Task: estimate the a learned potential, quasi-harmonic to first order, on a structure that the potential relaxed and DFT didn't result for Y₅AsSe₄ [No. 71].
Answer: αc (300 K, MLIP) 11.2 ppm/K